Fm-3m Ag(110) on Pna21 LiB3O5(100) by r2SCAN+rVV10 with HSE06 band edges (remark: this method failed a lab check: a barrier's change between two metals on one substrate) → φ_Bn 2.64 eV, φ_Bp 5.78 eV
Fm-3m Al(111) on Pnma SrCaSi(001) by r2SCAN+rVV10 with HSE06 band edges (remark: this method failed a lab check: a barrier's change between two metals on one substrate) → φ_Bn 0.594 eV, φ_Bp 0.248 eV
MoO2(10-1) [P2_1/c] on a HfO2(110) [Fm-3m] substrate, lattice match 3 by r2SCAN+rVV10 with HSE06 band edges (remark: this method failed a lab check: a barrier's change between two metals on one substrate) → φ_Bn 2.54 eV, φ_Bp 2.89 eV
TaAs(101) [I4_1md] on a Li2CeN2(10-11) [P-3m1] substrate by r2SCAN+rVV10 with HSE06 band edges (remark: this method failed a lab check: a barrier's change between two metals on one substrate) → φ_Bn 0.776 eV, φ_Bp 1.90 eV